DFT results

Calculations on intermetallic Zr3TaMn3 (No. 183) with r2SCAN meta-GGA yield a formation energy per atom of -0.06 eV atom⁻¹.